{"compound": "Ti substituting for Co at the Σ3 (112)[1-10] symmetric tilt grain boundary in fluorite CoSi2", "system": "0.96 solute atoms per nm²", "method": "r²SCAN", "smallest distance between an titanium atom and any silicon atom [Å]": 2.42, "smallest distance between an titanium atom and any cobalt atom [Å]": 2.66, "titanium solute charge by Bader partitioning [e]": 1.28, "expansion normal to the boundary relative to the clean boundary [Å]": 0.01}